Calculated properties

DFT-r2SCAN gives Cu2 S3 Si1 [Imm2, #44] an elastic constant (C11) of 138 GPa, an elastic constant (C12) of 45.1 GPa, an elastic constant (C13) of 76.3 GPa, an elastic constant (C22) of 157 GPa, an elastic constant (C23) of 70.0 GPa and an elastic constant (C33) of 122 GPa.
r2SCAN+U gives Co1 Mn1 O3 [R3̄, #148] an elastic constant (C15) of -2.2 GPa.
DFT-r2SCAN gives MnP-type PdGe an elastic constant (C44) of 63.2 GPa, an elastic constant (C55) of 84.2 GPa and an elastic constant (C66) of 75.3 GPa.
DFT-r2SCAN predicts that C2 O12 P2 Sn4 [P2₁/c, #14] has an elastic constant (C11) of 51.9 GPa, an elastic constant (C12) of 5.8 GPa, an elastic constant (C13) of 12.5 GPa, an elastic constant (C22) of 35.8 GPa, an elastic constant (C23) of 5.5 GPa and an elastic constant (C33) of 44.0 GPa.